| crystal | symmetry | case | method | maximum site-projected spin moment [μ_B] |
|---|---|---|---|---|
| Pb1 S3 V1 | Cmc2₁ | opposite spins on successive (100) layers | r2SCAN | 0.996 |